amorphous In-Ga-O with In:Ga = 1:5, O atom (bonded to 1 In and 2 Ga; 3.38 Å from the defect) at an O vacancy holding two H (charge +2; as one H on metal and a hydroxyl; the missing O was bonded to 1 In and 2 Ga; nearest metals Ga at 1.8 Å, Ga at 1.9 Å, In at 2.3 Å, Ga at 3.1 Å and Ga at 3.3 Å)
functional: LAK on r2SCAN geometries
remark: such values missed their lab check; a learned potential made the glass
¹⁷O quadrupolar coupling constant C_Q: 5.44 MHz

amorphous In-Ga-O with In:Ga = 1:1, O atom (bonded to 1 In and 2 Ga at 1.83 to 2.09 Å), pristine, quenched model 8
functional: r2SCAN
remark: such values missed their lab check; a learned potential made the glass
¹⁷O quadrupolar coupling constant C_Q: 5.75 MHz
quadrupole asymmetry parameter η: 0.33

amorphous Ga-Zn-O with Ga:Zn = 2:1, O atom (bonded to 3 Ga; 3.48 Å from the defect) at an O vacancy with two H 3.4 and 5.8 Å away (charge +2; as one H on metal and a hydroxyl; the missing O was bonded to 2 Ga and 1 Zn; the metals nearest to the vacant site are Ga at 1.7 Å, Ga at 2.0 Å, Zn at 2.2 Å, Ga at 3.3 Å and Zn at 3.4 Å)
functional: r2SCAN
remark: such values missed their lab check; a learned potential made the glass; includes a lasting rearrangement of the glass
¹⁷O quadrupolar coupling constant C_Q: 4.99 MHz
quadrupole asymmetry parameter η: 0.49

amorphous In-Ga-O with In:Ga = 3:1, O atom (bonded to 3 In and 1 Ga; 3.88 Å from the defect) at interstitial H (charge -1; as a hydroxyl; nearest metals Ga at 2.4 Å, In at 2.4 Å, In at 2.5 Å, In at 2.7 Å and In at 3.5 Å)
functional: r2SCAN
remark: such values missed their lab check; a learned potential made the glass; metals trap two of the electrons, and in HSE06 such forms are almost never as stable as charge +1; includes a lasting rearrangement of the glass
¹⁷O quadrupolar coupling constant C_Q: -2.73 MHz
quadrupole asymmetry parameter η: 0.68

amorphous In-Ga-Zn oxide (In:Ga:Zn = 1:1:4), O atom (bonded to 1 In and 3 Zn; 3.46 Å from the defect) at interstitial H (charge +1; as a hydroxyl; nearest metals Zn at 2.3 Å, Ga at 2.6 Å, Ga at 2.7 Å, In at 2.9 Å and Zn at 2.9 Å)
functional: r2SCAN
remark: such values missed their lab check; a learned potential made the glass; the sign means little, as η is near 1
¹⁷O quadrupolar coupling constant C_Q: -1.73 MHz
quadrupole asymmetry parameter η: 0.95

amorphous Ga-Zn-O with Ga:Zn = 1:5, O atom (bonded to 4 Zn; 3.46 Å from the defect) at interstitial H (charge -1; as a hydroxyl; nearest metals Zn at 2.2 Å, Zn at 2.3 Å, Zn at 2.3 Å, Zn at 2.4 Å and Zn at 2.5 Å)
functional: HSE06 on r2SCAN geometries
remark: such values missed their lab check; a learned potential made the glass; it may ionize in a larger cell; metals trap two of the electrons, and in HSE06 such forms are almost never as stable as charge +1
¹⁷O quadrupolar coupling constant C_Q: 4.17 MHz

amorphous In-Ga-Zn-O (In:Ga:Zn = 3:1:2), O atom (bonded to 2 In and 2 Zn; 3.90 Å from the defect) at interstitial H (charge -1; as H on metal; nearest metals In at 1.8 Å, Zn at 2.0 Å, Ga at 2.7 Å, In at 2.8 Å and Zn at 2.9 Å)
functional: HSE06 on r2SCAN geometries
remark: such values missed their lab check; a learned potential made the glass; usually not the lowest form at this charge; includes a lasting rearrangement of the glass
¹⁷O quadrupolar coupling constant C_Q: -4.04 MHz

low-density a-InGaZnO4 model with ρ = 5.24 g·cm⁻³, O atom (bonded to 2 In and 1 Zn; 2.79 Å from the defect) at an O vacancy with one H 3.1 Å away (charge -1; as H on metal; the missing O was bonded to 1 In, 2 Ga and 1 Zn; the metals nearest to the vacant site are Zn at 1.6 Å, In at 2.0 Å, Ga at 2.3 Å, In at 3.2 Å and Ga at 3.4 Å)
functional: LAK on r2SCAN geometries
remark: such values missed their lab check; a learned potential made the glass; it may ionize in a larger cell; metals trap two of the electrons, and in HSE06 such forms are almost never as stable as charge +1
¹⁷O quadrupolar coupling constant C_Q: 3.98 MHz

amorphous In-Zn-O with In:Zn = 1:2, O atom (bonded to 1 In and 3 Zn; 3.78 Å from the defect) at an O vacancy holding one H (charge -1; as H on metal; the missing O was bonded to 1 In and 3 Zn; nearest metals Zn at 1.9 Å, Zn at 2.1 Å, In at 2.3 Å, Zn at 2.4 Å and Zn at 2.8 Å)
functional: LAK on r2SCAN geometries
remark: such values missed their lab check; a learned potential made the glass; it may ionize in a larger cell; metals trap two of the electrons, and in HSE06 such forms are almost never as stable as charge +1
¹⁷O quadrupolar coupling constant C_Q: 3.56 MHz

amorphous In-Ga-Zn-O (In:Ga:Zn = 1:2:1), O atom (neighbours Ga at 1.86 Å (which has 4 O), Zn at 2.08 Å (4 O), In at 2.15 Å (6 O), In at 2.42 Å (6 O); 2.62 Å from the defect) at an O vacancy holding one H (charge +1; as H on metal; the missing O was bonded to 1 In and 2 Ga; nearest metals Ga at 1.8 Å, In at 2.3 Å, Zn at 2.8 Å, Zn at 2.8 Å and Zn at 3.1 Å)
functional: LAK on r2SCAN geometries
remark: such values missed their lab check; a learned potential made the glass; the sign means little, as η is near 1
¹⁷O quadrupolar coupling constant C_Q: -2.87 MHz
quadrupole asymmetry parameter η: 0.91

amorphous In-Ga-Zn-O (In:Ga:Zn = 2:1:2), O atom (bonded to 1 In and 2 Zn; to 1 In and 3 Zn without the defect; 3.13 Å from the defect) at an O vacancy (charge 0; the missing O was bonded to 1 Ga and 3 Zn; nearest metals Zn at 1.2 Å, Ga at 1.9 Å, Zn at 2.3 Å, Zn at 2.6 Å and Zn at 3.6 Å)
functional: r2SCAN
remark: such values missed their lab check; a learned potential made the glass
¹⁷O quadrupolar coupling constant C_Q: 4.28 MHz
quadrupole asymmetry parameter η: 0.34

amorphous In-Ga-Zn-O (In:Ga:Zn = 1:1:2), O atom (bonded to 1 In and 2 Ga; 3.41 Å from the defect) at an O vacancy with one H 3.1 Å away (charge -1; as H on metal; the missing O was bonded to 2 Ga and 1 Zn; the metals nearest to the vacant site are In at 1.8 Å, Zn at 2.1 Å, Ga at 2.7 Å, In at 3.0 Å and Ga at 3.1 Å)
functional: HSE06 on r2SCAN geometries
remark: such values missed their lab check; a learned potential made the glass; it may ionize in a larger cell; metals trap two of the electrons, and in HSE06 such forms are almost never as stable as charge +1
¹⁷O quadrupolar coupling constant C_Q: -3.52 MHz

amorphous In-Ga-Zn-O (In:Ga:Zn = 4:1:1), O atom (bonded to 3 In and 1 Ga; 3.70 Å from the defect) at an O vacancy holding one H (charge -1; as H on metal; the missing O was bonded to 3 In and 1 Zn; nearest metals In at 1.9 Å, Zn at 2.2 Å, In at 2.3 Å, In at 2.5 Å and Ga at 3.2 Å)
functional: r2SCAN
remark: such values missed their lab check; a learned potential made the glass; it may ionize in a larger cell; metals trap two of the electrons, and in HSE06 such forms are almost never as stable as charge +1
¹⁷O quadrupolar coupling constant C_Q: 2.51 MHz
quadrupole asymmetry parameter η: 0.40

amorphous In-Ga-Zn-O (In:Ga:Zn = 1:4:1), O atom (bonded to 1 In, 1 Ga and 1 Zn; to 2 In and 1 Ga without the defect; 3.62 Å from the defect) at interstitial H (charge -1; as a hydroxyl; nearest metals Ga at 2.4 Å, Ga at 2.5 Å, Ga at 2.6 Å, Ga at 3.0 Å and In at 3.1 Å)
functional: r2SCAN
remark: such values missed their lab check; a learned potential made the glass; metals trap two of the electrons, and in HSE06 such forms are almost never as stable as charge +1
¹⁷O quadrupolar coupling constant C_Q: 4.94 MHz
quadrupole asymmetry parameter η: 0.15

amorphous In2O3, O atom (bonded to 4 In; 2.55 Å from the defect) at interstitial H (charge +1; as a hydroxyl; nearest metals In at 2.4 Å, In at 2.6 Å, In at 2.7 Å, In at 2.9 Å and In at 3.0 Å)
functional: LAK on r2SCAN geometries
remark: such values missed their lab check; a learned potential made the glass
¹⁷O quadrupolar coupling constant C_Q: -1.63 MHz

amorphous In-Ga-Zn-O (In:Ga:Zn = 10:1:1), O atom (bonded to 4 In at 2.12 to 2.49 Å), pristine, quenched model 6
functional: HSE06 on r2SCAN geometries
remark: such values missed their lab check; a learned potential made the glass
¹⁷O quadrupolar coupling constant C_Q: -3.48 MHz

amorphous In-Ga-O with In:Ga = 1:2, O atom (bonded to 1 In and 2 Ga; 3.17 Å from the defect) at interstitial H (charge -1; as a hydroxyl; nearest metals Ga at 2.5 Å, Ga at 2.6 Å, In at 2.6 Å, Ga at 2.8 Å and In at 2.8 Å)
functional: r2SCAN
remark: such values missed their lab check; a learned potential made the glass; metals trap two of the electrons, and in HSE06 such forms are almost never as stable as charge +1; includes a lasting rearrangement of the glass
¹⁷O quadrupolar coupling constant C_Q: 5.49 MHz
quadrupole asymmetry parameter η: 0.52

amorphous Ga2O3, O atom (bonded to 3 Ga; 2.17 Å from the defect) at interstitial H (charge +1; as a hydroxyl; nearest metals Ga at 2.4 Å, Ga at 2.5 Å, Ga at 3.0 Å, Ga at 3.1 Å and Ga at 3.2 Å)
functional: HSE06 on r2SCAN geometries
remark: such values missed their lab check; a learned potential made the glass; the sign means little, as η is near 1
¹⁷O quadrupolar coupling constant C_Q: -4.81 MHz

amorphous In-Zn-O with In:Zn = 5:1, O atom (bonded to 3 In; to 4 In without the defect; 3.72 Å from the defect) at interstitial H (charge -1; as H on metal; nearest metals In at 1.8 Å, In at 2.3 Å, In at 2.4 Å, In at 3.6 Å and In at 3.7 Å)
functional: r2SCAN
remark: such values missed their lab check; a learned potential made the glass; usually not the lowest form at this charge; includes a lasting rearrangement of the glass
¹⁷O quadrupolar coupling constant C_Q: 3.77 MHz
quadrupole asymmetry parameter η: 0.59

amorphous In-Ga-Zn-O (In:Ga:Zn = 2:1:3), O atom (bonded to 1 In and 3 Zn; to 1 In and 2 Zn without the defect; 2.76 Å from the defect) at interstitial H (charge -1; as H on metal; nearest metals Zn at 1.6 Å, In at 1.9 Å, In at 3.1 Å, In at 3.3 Å and Zn at 3.5 Å)
functional: LAK on r2SCAN geometries
remark: such values missed their lab check; a learned potential made the glass; usually not the lowest form at this charge
¹⁷O quadrupolar coupling constant C_Q: -3.04 MHz

amorphous In-Ga-O with In:Ga = 2:1, O atom (bonded to 2 In and 1 Ga; to 3 In and 1 Ga without the defect; 2.47 Å from the defect) at an O vacancy with one H 4.1 Å away (charge -1; as H on metal; the missing O was bonded to 1 In and 2 Ga; the metals nearest to the vacant site are In at 1.6 Å, In at 1.6 Å, In at 2.9 Å, In at 3.2 Å and Ga at 3.5 Å)
functional: r2SCAN
remark: such values missed their lab check; a learned potential made the glass; metals trap two of the electrons, and in HSE06 such forms are almost never as stable as charge +1
¹⁷O quadrupolar coupling constant C_Q: 4.87 MHz
quadrupole asymmetry parameter η: 0.53

amorphous In-Ga-Zn-O (In:Ga:Zn = 1:3:6), O atom (bonded to 1 Ga and 3 Zn; 2.83 Å from the defect) at an O vacancy holding one H (charge -1; as H on metal; the missing O was bonded to 2 Ga and 2 Zn; nearest metals Zn at 1.8 Å, Zn at 2.2 Å, Ga at 2.7 Å, Ga at 3.1 Å and Ga at 3.4 Å)
functional: r2SCAN
remark: such values missed their lab check; a learned potential made the glass; it may ionize in a larger cell; metals trap two of the electrons, and in HSE06 such forms are almost never as stable as charge +1; the sign means little, as η is near 1
¹⁷O quadrupolar coupling constant C_Q: -2.18 MHz
quadrupole asymmetry parameter η: 0.90

amorphous In-Zn-O with In:Zn = 1:3, O atom (bonded to 1 In and 3 Zn; 3.34 Å from the defect) at an O vacancy holding two H (charge 0; as two H on metals; the missing O was bonded to 4 Zn; nearest metals Zn at 1.7 Å, Zn at 2.0 Å, Zn at 2.5 Å, Zn at 3.1 Å and Zn at 3.4 Å)
functional: HSE06 on r2SCAN geometries
remark: such values missed their lab check; a learned potential made the glass; includes a lasting rearrangement of the glass
¹⁷O quadrupolar coupling constant C_Q: 3.34 MHz

amorphous Ga-Zn-O with Ga:Zn = 5:1, O atom (bonded to 3 Ga; 3.73 Å from the defect) at interstitial H (charge +1; as a hydroxyl; nearest metals Ga at 2.4 Å, Zn at 2.5 Å, Zn at 2.5 Å, Ga at 2.6 Å and Ga at 2.8 Å)
functional: r2SCAN
remark: such values missed their lab check; a learned potential made the glass
¹⁷O quadrupolar coupling constant C_Q: 5.27 MHz
quadrupole asymmetry parameter η: 0.57